formula; symmetry; case; theory; remark; result
a-InGaZnO4 model prepared by cooling at 3 K/ps; -; Zn atom (bonded to 4 O at 2.00 to 2.06 Å), defect-free, quenched sample 4; LAK on r2SCAN geometries; "such values missed their lab check; a learned potential made the glass"; ⁶⁷Zn NMR quadrupolar coupling parameter C_Q 9.7 MHz
Ti5Si3; P63/mcm; -; r2SCAN+rVV10//rev-vdW-DF2; not checked against measurements; "free energy of formation at 200 °C from harmonic phonons -0.813 eV atom⁻¹; free energy of formation at 300 °C from harmonic phonons -0.809 eV atom⁻¹; free energy of formation at 400 °C from harmonic phonons -0.805 eV atom⁻¹"
InGaZnO4 (R3m) with Al on 25% of the In sites (3.1×10²¹ cm⁻³); -; crystal with Ga and Zn in separate layers, periodic array of neutral dopants, at the undoped r2SCAN lattice, no spin-orbit coupling; DFT-r2SCAN; the same calculation in HSE06 missed its lab check; calculated bandgap shift upon doping, measured between the host-like band edges 0.040 eV
rutile SnO2; -; vacancy–H complex (V_O–H_i), in its lowest form at each charge; DFT-HSE06; "the pair may not be bound; not checked against measurements"; "charge-state +3 relaxation volume, Fermi level pinned to the valence band edge 4.0 Å3; Ω_rel for q = +3 with EF at the conduction-band minimum 30.4 Å3; slope of defect formation energy vs. (001) biaxial tensile strain, charge state +3, Fermi level at VBM 0 meV/%; strain sensitivity of the defect formation energy under [100] uniaxial tensile stress, signed minimum over orientations (q = +3, Fermi level at VBM) -25 meV/%; formation energy change per unit tensile strain under [100] uniaxial stress, highest value over orientations, q = +3, EF at the valence band maximum 25 meV/%"
wurtzite ZnO; P63mc; Cu on Zn's site next to N on O's site, charge +2, spin 1, about Cs symmetry, nucleus: O with 1 N at 1.36 Å and 2 Zn at 2.11 Å, 1.36 Å from the atom with the most spin; DFT-HSE06; -; net p-electron spin within the atom's projector augmented-wave sphere 0.174 electrons
OH-terminated amorphous SiO2 (4.1 OH nm⁻²); -; "C atom (in C2H6ClSi; bonded to 3 H and Si; one of 2 alike) of the adsorbed product of the step O-H* + SiMe3Cl → O-SiMe2Cl* + CH4, coverage 0.69 per nm²"; r2SCAN on r2SCAN+rVV10 geometries; "one small patch, and a learned potential made the glass; the surface is metastable, as it has a lower form; the product may have lower forms"; "Bader charge on C in the ground state -0.76 e; final-state Bader charge of C, including the core-hole charge -1.39 e; adsorbate's uptake of Bader electrons in response to core ionisation (overstates the charge transfer) 0.07; initial-state ΔBE(C 1s) range across like atoms (max − min) 0.08 eV"
bare monoclinic ZrO2(-111); -; O atom (bonded to C, and to Zr of the surface) of intact adsorbed HCOOH, coverage 0.75 per nm²; PBEsol ΔSCF on r2SCAN+rVV10 geometries; "not checked against measurements; at best metastable, as a reacted form is lower"; O 1s core-level shift with respect to C-bound O in gaseous HCOOH -2.44 eV
unpassivated silicon (100) in the p(2×2) tilted-dimer structure; -; "surface Si atom (bonded to 3 Si, and to C of the adsorbate; 0.2 Å below the adsorbate-free surface's top heavy atom) beside reacted ZnMe2 (split into CH3Zn (on Si) and CH3 (on Si)), coverage 0.85 per nm²"; PBEsol ΔSCF on r2SCAN+rVV10 geometries; "its lab check passed, but had no case like this; other products may be lower"; "silicon 2p3/2 ionisation energy referred to the adsorbate-free surface's vacuum level after calibration against a single measured line 104.69 eV; Si 2p3/2 BE shift from the substrate signal 0.35 eV"
TiSi2(0 1 0) surface; Fddd; outer planes as cut: Si/Si/Ti/Si at depths of 0.0/0.6/1.4/2.1 Å, axes: 4.8 × 8.3 × 8.5 Å; r2SCAN+rVV10//rev-vdW-DF2; not checked against measurements; E_surf (at mid-range chemical potentials) 2.20 J/m^2
MgO; -; Zn on the Mg site, in its lowest form at each charge; DD-r2SCAN; not checked against measurements; "charge-state +1 relaxation volume, Fermi level pinned to the valence band edge 0.9 Å3; Ω_rel for q = +1 with EF at the conduction-band minimum 11.3 Å3"
amorphous oxide of In and Zn in the atomic ratio 1:2; -; "Zn atom (bonded to 4 O; 3.92 Å from the defect) at an O vacancy holding two H (charge 0; as two H on metals; the missing O was bonded to 4 In; nearest metals In at 2.3 Å, In at 2.6 Å, In at 2.6 Å, In at 2.8 Å and Zn at 3.0 Å)"; HSE06 on r2SCAN geometries; "such values missed their lab check; a learned potential made the glass; the sign means little, as η is near 1"; ⁶⁷Zn NMR quadrupolar coupling parameter C_Q 15.9 MHz
clean W(110); -; "reaction C2H5O* → C2H4O + H* at a full inhibitor layer of ethanol (bound by EtOH → C2H5O* + ½ H2; 6.7 per nm²), 1.48 nm² cell"; RPBE//r2SCAN+rVV10; r2SCAN+rVV10 missed its lab check on layers' densities and losses; "activation barrier 0.91 eV; reaction energy to the adsorbed products 0.41 eV; reaction energy to the separated products 0.09 eV; reaction energy for desorption of the gaseous product -0.33 eV"
RuO3(OH)* → RuO3* + OH* on Ru(10-15); -; -; harmonic transition-state theory on rev-vdW-DF2; this method missed its lab check on barriers; "200 °C forward rate constant, log10(k/s⁻¹) 10.5; 300 °C forward rate constant, log10(k/s⁻¹) 11.0; 400 °C forward rate constant, log10(k/s⁻¹) 11.3; log10 kb (s⁻¹ per site, unit coverages) at 300 °C 4.6"
clean p(2×2)-reconstructed Ge(100) surface with asymmetric (buckled) dimers after uptake of 0.8 HCl/nm²; -; 1.28 nm² cell; r2SCAN+rVV10; from a provisional projection; "mean Cl-Ge ICOHP for added Cl bonded to 1 Ge -6.03 eV; avg. Cl-Ge bond order from ICOBI, added Cl on 1 Ge 0.85"
NH2/NH-terminated amorphous Si3N4 (4.3 NH2/nm², 4.3 NH/nm²); -; "reaction [C5HF6O2]* + Mo(CO)6 → [C5HF6O2]Mo(CO)5* + CO at a full inhibitor layer of hexafluoroacetylacetone (enol) (bound by Hhfac + NH2* → C5HO2F6* + NH3; 1.7 per nm²), less one molecule per cell,, 1.16 nm² cell, gas at 10 Pa"; transition-state theory on HSE06-D3(BJ)//r2SCAN+rVV10; "not checked against measurements; its edge-sharing tetrahedra may be unusually reactive; one patch of a glass that a learned potential made; the slab has a lower form; with estimated vibrations"; "lg(r_net / s⁻¹) per site, competing pathways excluded, T = 150 °C -9.5; lg(r_net / s⁻¹) per site, competing pathways excluded, T = 250 °C -7.6; lg(r_net / s⁻¹) per site, competing pathways excluded, T = 350 °C -6.3"
AlN; -; P on the N site, in the growth that favours it most, with chemical potentials relative to the elements of 0 eV for P and -1.76 eV for N; r2SCAN with HSE06 band edges; not checked against measurements; "defect formation energy of the +2 charge state for EF at the valence band edge 1.21 eV; defect formation energy of the +1 charge state for EF at the valence band edge 1.62 eV; defect formation energy of the 0 charge state for EF at the valence band edge 2.77 eV; defect formation energy of the -1 charge state for EF at the valence band edge 8.59 eV; defect formation energy of the -2 charge state for EF at the valence band edge 14.80 eV; defect formation enthalpy with the Fermi energy at midgap 2.77 eV"